{"compound": "SnSiGeO6", "space_group": "P1", "method": "HSE06 hybrid DFT", "remark": "doubtful: it includes the strain energy of another functional's geometry", "SnSi₂O₆–SnGe₂O₆ mixing energy (C2 endmembers as reference) [meV/atom]": 3.451}